First-principles data

r²SCAN predicts that RbLiTlF5 (rubidium lithium thallium fluoride) (C2/c, No. 15) has a volume of 17.4 Å³/atom. r2SCAN+U predicts that Sr2ScMoO6 (strontium scandium molybdenum oxide) (P-1, No. 2) has an energy above the hull (EAH) of 0.0 meV/atom and a density of 5.30 g/cm^3. r²SCAN predicts that the Ti-Pd-Be compound TiPd3Be2 (P4/mmm, No. 123) has a Pd–Be nearest-neighbor distance of 2.42 Å and a shortest Ti–Ti bond length of 2.79 Å. r2SCAN+rVV10 predicts that Cs3Pu2ZrTe6 (cesium plutonium zirconium telluride) (C2/m, No. 12) has a Zr–Te nearest-neighbor distance of 2.97 Å, a Pu–Te nearest-neighbor distance of 3.16 Å and a Cs–Te nearest-neighbor distance of 3.73 Å. r2SCAN+rVV10 gives Cs2Cd2Po2S (C2/m, No. 12) a volume of 38.4 Å³/atom. r2SCAN+rVV10 shifted to the HSE06 gap gives C8H12S2 (Cmce, No. 64) an E_onset (direct absorption, α = 1/μm) of 4.86 eV, a calculated absorption onset relative to the band gap of 0.58 eV, an E_onset (direct absorption, α = 10/μm) of 5.07 eV, a direct contribution to the absorption coefficient at 589 nm of 0.00 per μm and an ideal solar cell efficiency η (thickness L = 0.5 μm, direct absorption) of 0.0 %. r²SCAN gives the Pt-Zn-In compound Pt6Zn5In (Immm, No. 71) an avg. Bader charge (Pt) of -0.71 e, an avg. Bader charge (Zn) of 0.66 e and an avg. Bader charge (In) of 0.94 e. r²SCAN predicts that LaMgCo2Ge2 (lanthanum magnesium cobalt germanide) (P4mm, No. 99) has a Js of 0.20 T and a spin polarization of the density of states at the Fermi level of 20 %. r²SCAN gives the Ti-Ir-Sn compound Ti8IrSn2 (Immm, No. 71) a Ti–Ir nearest-neighbor distance of 2.48 Å, a Ti–Sn nearest-neighbor distance of 2.83 Å and a shortest Ti–Ti bond length of 2.83 Å. r²SCAN predicts that CaPuTiO6 (calcium plutonium titanium oxide) (P-31c, No. 163) has a volume of 13.5 Å³/atom. r2SCAN+rVV10 predicts that Gd(OH)2Br (P2_1/m, No. 11) has a hole effective mass along a of 0.62 m_0, a b-axis hole mass mh,b of 2.4 m_0 and a hole effective mass perpendicular to the ab plane of 12 m_0. r²SCAN predicts that the Y-Ag-In compound YAgIn2 (I4/mmm, No. 139) has a CIE L* of 83, a colour parameter a* of 0.00, a CIELAB b* of 0.00 and a C* value in CIELAB color space of 1. r²SCAN gives Sr2Pd3AlSi4 (strontium palladium aluminum silicide) (P-4m2, No. 115) an avg. Bader charge (Sr) of 1.37 e, an avg. Bader charge (Pd) of -1.05 e, an avg. Bader charge (Al) of 1.67 e and an avg. Bader charge (Si) of -0.31 e. r2SCAN+U+rVV10 predicts that AgFeCl3 (silver iron chloride) (C2/m, No. 12) has an in-plane me* of 1.8 m_0, an electron density-of-states effective mass of 5.5 m_0, a CB effective density of states at room temperature of 3.2e+20 cm⁻³, an E(next same-spin CB) − E(lowest CB) of 0.10 eV, a hole mass of 18 m_0 and an effective hole mass in the layer plane of 12 m_0. r²SCAN predicts that the Y-Mg-Ni compound YMg5Ni (Cmcm, No. 63) has an incompressibility of 50 GPa. r²SCAN gives the La-Pt-Al compound La2PtAl3 (P6_3/mmc, No. 194) a Pt–Al nearest-neighbor distance of 2.67 Å and a shortest La–La bond length of 3.10 Å. r²SCAN predicts that the Y-Ni-Rh compound Y4NiRh3 (Pmmm, No. 47) has an avg. Bader charge (Y) of 1.59 e, an avg. Bader charge (Ni) of -1.34 e and an avg. Bader charge (Rh) of -1.67 e. r2SCAN+rVV10 gives KNa2SbCl6 (R3, No. 146) an energy above the hull (EAH) of 35 meV/atom, a cohesive energy of 3.12 eV/atom, a density of 2.53 g/cm^3 and an E_form (SOC) of -1.734 eV/atom. r²SCAN predicts that V2Ru3Ir3 (P-6m2) has a V 3d PDOS per atom integrated over occupied states of 3.8, a V 3d-band center vs. EF (occupied states) of -2.03 eV, a Ru 4d PDOS per atom integrated over occupied states of 7.2, a Ru 4d-band center vs. EF (occupied states) of -2.83 eV, an Ir 5d PDOS per atom integrated over occupied states of 7.8 and an Ir 5d-band center vs. EF (occupied states) of -3.69 eV. r2SCAN+rVV10 gives ZrTi2Se6 (zirconium titanium selenide) (C2/m, No. 12) an avg. Bader charge (Zr) of 2.00 e, an avg. Bader charge (Ti) of 1.73 e and an avg. Bader charge (Se) of -0.91 e. r2SCAN+rVV10 predicts that C3H4Cl2CuN2S (P2_1/c, No. 14) has a size of the S NMR quadrupolar coupling CQ of 25.2 MHz and a highest NQR transition frequency for S of 12.7 MHz. r²SCAN predicts that the Pd-Ga-Al compound Pd8Ga2Al (Immm, No. 71) has a Pd 4d PDOS per atom integrated over occupied states of 9.3, a Pd 4d-band center vs. EF (occupied states) of -2.82 eV, a Ga 4s PDOS per atom integrated over occupied states of 1.2, a Ga 4s-band center vs. EF (occupied states) of -7.00 eV, a Ga 4p PDOS per atom integrated over occupied states of 2.0 and a Ga 4p-band center vs. EF (occupied states) of -3.66 eV. r2SCAN+U+rVV10 gives Sn2VBr6 (tin vanadium bromide) (P2_1/c, No. 14) a Js of 0.13 T. r²SCAN gives Li4DyTm3S8 (R-3m) a CBM effective mass of 0.50 m_0.